Computed values

crystal  system  method  remark  ⁷¹Ga quadrupolar coupling constant C_Q [MHz]
InGaZnO4 (amorphous, low density, 4.75 g/cm³)  Ga atom (bonded to 4 O; 3.61 Å from the defect) at interstitial H (charge -1; as H on metal; nearest metals Ga at 1.5 Å, Ga at 3.6 Å, Ga at 3.6 Å and Zn at 3.9 Å)  LAK on r²SCAN geometries  such values missed their lab check; a learned potential made the glass; usually not the lowest form at this charge  9.7